We ran r2SCAN on Ag2HgSe3SnTe (space group Cm, no. 8) and found that its net spin moment is 0.00 μ_B/atom.

We ran r2SCAN on BMnY (space group Cmcm, no. 63) and found that its net spin moment is 0.00 μ_B/atom.

When AsGeHf (space group P4/nmm, no. 129) is calculated with r2SCAN, the net spin moment is 0.00 μ_B/atom.

We ran r2SCAN on Ag2InMg (space group Fm-3m, no. 225) and found that its net spin moment is 0.00 μ_B/atom.

We ran r2SCAN on Sc2SeS (space group R3m) and found that its net spin moment is 0.00 μ_B/atom.

We ran r2SCAN+rVV10 on CdMg2Te5Zn2 (space group I-4m2, no. 119) and found that its net spin moment is 0.00 μ_B/atom.

We ran r2SCAN on CdF7HfTl (space group Cmcm, no. 63) and found that its net spin moment is 0.00 μ_B/atom.

We ran r2SCAN+rVV10 on BaPdSb2 (space group Cmcm, no. 63) and found that its net spin moment is 0.00 μ_B/atom.